Relaxed structures from a DFT study of one Nb atom on free-standing monolayer 1H-WSe2 with two neighbouring Se vacancies in the upper face

They can include metastable forms and reference structures, such as a clean host or a free molecule. Learned potentials proposed many of the starting structures, and made any amorphous part.

A slab (NbSe52W27, net moment 3 μB), relaxed in r2SCAN+rVV10:
80
Lattice="14.8463 8.5715 0 -14.8463 8.5715 0 0 0 17" pbc="T T F"
Se -0.828 1.459 6.624
Se 0.88 15.658 6.638
Se -2.514 15.677 6.812
Se -2.472 4.322 6.909
Se 0.834 4.348 6.865
Se -10.708 7.14 6.935
Se -12.33 9.922 6.876
Se 10.735 9.988 6.93
Se -0.801 12.841 6.904
Se 2.514 12.809 6.889
Se 4.139 4.239 7.025
Se -5.761 4.278 6.992
Se 2.505 7.131 7
Se 5.796 7.111 7.043
Se 9.083 7.124 7.011
Se -7.422 7.15 7.021
Se -4.13 7.162 7.007
Se -0.82 7.19 6.959
Se -9.088 10.006 7.045
Se -5.781 10.009 7.049
Se -2.477 10.017 7.001
Se 0.844 9.995 6.974
Se 4.162 9.969 7.003
Se 7.46 9.977 7.017
Se 5.817 12.83 6.979
Se -4.105 12.857 7.014
Se -7.417 12.839 7.053
W -0.709 16.726 8.269
W 0.754 2.315 8.397
W -2.33 2.329 8.499
W -12.534 7.974 8.482
W 0.893 13.897 8.454
W -4.102 5.226 8.635
W -0.82 5.245 8.567
W 2.46 5.194 8.635
W 0.838 8.093 8.643
W 10.812 8.102 8.59
W -0.794 10.975 8.63
W 2.492 10.957 8.628
W 4.12 13.798 8.587
W -2.379 13.875 8.582
W -7.411 5.228 8.665
W 5.772 5.207 8.712
W -9.109 8.085 8.669
W -5.773 8.093 8.696
W -2.459 8.108 8.659
W 4.139 8.079 8.686
W 7.46 8.083 8.693
W -10.811 10.895 8.666
W -7.435 10.944 8.722
W 5.802 10.941 8.668
W 9.137 10.944 8.652
W -4.101 10.966 8.691
W -5.741 13.81 8.691
Se 0.748 4.144 10.2
Se -2.396 4.205 10.228
Se -10.881 7.125 10.234
Se 12.663 7.309 10.198
Se 2.435 12.941 10.231
Se -0.697 12.986 10.215
Nb -0.612 1.108 10.274
Se 4.064 4.229 10.337
Se -5.734 4.275 10.318
Se -7.452 7.13 10.341
Se -4.094 7.12 10.326
Se -0.807 7.113 10.289
Se 2.461 7.101 10.317
Se 9.179 7.167 10.317
Se -12.708 9.77 10.27
Se -9.149 9.972 10.35
Se -2.425 10.025 10.328
Se 0.844 10.015 10.301
Se 4.127 10.013 10.325
Se 7.481 10.005 10.334
Se 10.909 9.987 10.264
Se -4.013 12.92 10.307
Se 5.753 12.867 10.304
Se 5.791 7.133 10.36
Se -5.755 10 10.366
Se -7.401 12.857 10.376

A slab (NbSe52W27, net moment 3 μB), relaxed in r2SCAN+rVV10:
80
Lattice="14.8463 8.5715 0 -14.8463 8.5715 0 0 0 17" pbc="T T F"
Se -0.869 1.583 6.609
Se 0.876 15.661 6.609
Se 12.231 7.072 6.768
Se 2.396 1.486 6.908
Se 0.82 4.331 6.937
Se -2.526 4.362 6.896
Se -10.652 7.095 6.876
Se 10.69 10.029 6.905
Se -5.79 4.298 6.99
Se 2.463 7.144 7.047
Se -7.424 7.16 7.012
Se -4.151 7.191 7.015
Se -0.844 7.202 6.998
Se 9.037 7.151 7.024
Se -9.131 10.03 7.036
Se -2.498 10.039 7.034
Se 0.812 10.015 7.021
Se 4.116 9.983 7.04
Se 7.408 9.982 7.022
Se 2.481 12.839 6.961
Se 5.798 12.824 6.984
Se -4.176 12.851 7.018
Se -0.836 12.869 6.964
Se 4.095 4.26 7.069
Se 7.378 4.293 7.067
Se 5.746 7.125 7.071
Se -5.818 10.026 7.055
Nb 14.043 8.175 8.206
W -2.4 2.409 8.449
W -12.444 8.032 8.421
W 0.603 2.362 8.485
W -0.855 5.243 8.599
W -4.135 5.255 8.643
W -9.116 8.096 8.645
W 10.794 8.136 8.578
W 9.088 10.959 8.643
W 4.128 13.806 8.6
W -2.467 13.858 8.597
W 0.823 13.974 8.556
W 4.003 2.317 8.682
W -7.433 5.241 8.663
W 2.423 5.215 8.693
W 5.734 5.225 8.743
W 9.059 5.254 8.701
W -5.797 8.109 8.7
W -2.493 8.123 8.685
W 0.802 8.111 8.691
W 4.1 8.092 8.725
W 7.415 8.1 8.71
W -7.477 10.958 8.725
W -4.147 10.979 8.707
W -0.824 11.003 8.674
W 2.458 10.973 8.672
W 5.774 10.951 8.688
W 0.611 16.144 10.138
Se -2.444 4.208 10.238
Se -10.852 7.146 10.219
Se 10.886 10.035 10.215
Se -2.236 15.848 10.217
Se 2.046 1.246 10.283
Se 0.703 4.176 10.263
Se -5.765 4.285 10.317
Se -7.474 7.144 10.334
Se -4.132 7.137 10.344
Se -0.852 7.117 10.322
Se 9.16 7.2 10.316
Se 0.809 10.037 10.348
Se 7.456 10.02 10.349
Se -4.087 12.922 10.331
Se 5.749 12.879 10.319
Se -0.79 13.005 10.281
Se 2.43 12.963 10.263
Se 4.035 4.219 10.368
Se 7.409 4.296 10.391
Se 2.426 7.122 10.369
Se 5.76 7.148 10.391
Se -9.174 9.966 10.351
Se -5.801 10.012 10.375
Se -2.47 10.041 10.353
Se 4.104 10.03 10.36

A slab (NbSe52W27, net moment 1 μB), relaxed in r2SCAN+rVV10:
80
Lattice="14.8463 8.5715 0 -14.8463 8.5715 0 0 0 17" pbc="T T F"
Nb 13.849 8 6.095
Se -0.832 1.743 6.99
Se 11.93 6.896 7.044
Se 1.091 15.561 6.989
Se 2.512 1.458 7.383
Se 0.879 4.339 7.434
Se -2.526 4.368 7.408
Se -10.655 7.174 7.434
Se 10.68 10.052 7.364
Se -0.808 12.806 7.363
Se 2.514 12.782 7.408
Se -5.798 4.315 7.504
Se 8.959 7.133 7.484
Se -4.149 7.179 7.54
Se -0.828 7.177 7.501
Se -2.496 9.995 7.525
Se 0.832 9.976 7.504
Se 4.137 9.971 7.54
Se 7.402 9.995 7.525
Se -4.196 12.775 7.484
Se 5.795 12.848 7.501
Se 4.132 4.279 7.568
Se 7.389 4.273 7.578
Se 2.488 7.146 7.551
Se 5.747 7.125 7.58
Se -7.42 7.164 7.551
Se -9.081 10.021 7.568
Se -5.809 9.997 7.58
W 14.392 8.314 8.63
W 0.693 2.303 8.935
W -2.376 2.37 8.917
W -12.512 8.032 8.935
W 0.859 13.91 8.916
W 10.734 8.148 8.989
W -2.43 13.806 8.988
W -0.826 5.216 9.095
W -0.809 10.98 9.133
W 9.098 10.964 9.133
W 4.098 13.83 9.095
W 4.055 2.348 9.192
W -7.434 5.245 9.192
W -4.129 5.242 9.16
W 2.464 5.223 9.197
W 9.083 5.251 9.178
W -9.097 8.104 9.198
W -5.785 8.097 9.238
W -2.473 8.099 9.194
W 0.819 8.093 9.192
W 4.113 8.096 9.238
W 7.415 8.102 9.21
W -4.128 10.953 9.21
W 2.469 10.957 9.16
W 5.771 10.963 9.195
W 5.756 5.228 9.254
W -7.447 10.953 9.254
Se 12.764 7.377 10.328
Se 2.156 1.252 10.696
Se 0.743 4.123 10.733
Se -2.418 4.158 10.718
Se -10.911 7.165 10.733
Se 10.903 9.993 10.673
Se -0.747 13.029 10.672
Se 2.386 12.981 10.718
Se -5.757 4.269 10.832
Se -0.828 7.085 10.825
Se 9.196 7.203 10.784
Se -2.435 10.035 10.845
Se 0.812 10.033 10.832
Se 7.467 10.028 10.846
Se -4.016 12.945 10.783
Se 5.715 12.895 10.825
Se 4.064 4.236 10.888
Se 7.452 4.31 10.896
Se -7.464 7.135 10.881
Se -4.105 7.118 10.868
Se 2.44 7.122 10.881
Se 5.78 7.153 10.905
Se -9.152 9.984 10.888
Se -5.768 10.011 10.905
Se 4.106 10.04 10.868
